Calculations on an O atom (neighbours In at 2.05 Å (which has 6 O), In at 2.11 Å (5 O), In at 2.20 Å (6 O)) in amorphous In-Ga-Zn oxide (In:Ga:Zn = 3:1:2) (defect-free, quenched sample 3, 1 eV broadening, energy scale calibrated to ZnO's measured peak) with r2SCAN with half a core hole (remark: such values missed their lab check; a learned potential made the glass) yield an oxygen K-edge photoabsorption onset (defined by σ reaching 0.25 Mb) of 531.30 eV, a normalized first moment of the O K-edge XAS spectrum over 528–548 eV of 538.36 eV, an oxygen K-edge absorption peak energy (1st of 2 peaks) of 533.5 eV and a hν at the 2nd of 2 O K-edge absorption maxima of 535.8 eV.
With HSE06+rVV10 on r2SCAN+rVV10 geometries, we obtain for one sodium atom on an unsupported 1H-MoS<sub>2</sub> monolayer with two neighbouring columns of sulfur removed (remark: the same calculation in r2SCAN+rVV10 missed its lab check) a ΔE<sub>TS</sub> for atom permeation, referenced to the gas-phase atom of 0.62 eV and an E<sub>TS</sub> for penetration vs. adatom on the pristine sheet of 2.08 eV.
With DFT-r2SCAN, we obtain for Fe-substituted m-phase HfO<sub>2</sub> (P21/c) with a Fe cation fraction of 18.8% and a compensating O-vacancy fraction of 4.69% (zero external stress, random alloy modelled by one Hf<sub>26</sub>Fe<sub>6</sub>O<sub>61</sub> SQS) (remark: an electronic state is unsure) a mean static relative permittivity at constant strain of 18.2, a smallest eigenvalue of the static ε<sub>r</sub> tensor at zero strain change of 15.9, an intermediate principal static κ at fixed strain of 19.3 and a highest principal static relative permittivity at constant strain of 19.6.
With harmonic transition-state theory on r2SCAN+rVV10//rev-vdW-DF2, we obtain for breakdown of CCHCC already adsorbed on iridium (211) into CCHC* and adsorbed C (remark: the same calculation in rev-vdW-DF2 missed its lab check on barriers) a lg(k<sub>fwd</sub>/s⁻¹) at 200 °C of -3.0, a lg(k<sub>fwd</sub>/s⁻¹) at 300 °C of -0.2, a lg(k<sub>fwd</sub>/s⁻¹) at 400 °C of 1.8 and a log₁₀(k_−1/s⁻¹), reverse step, per site with θ = 1 for each reacting adsorbate, T = 300 °C of -4.8.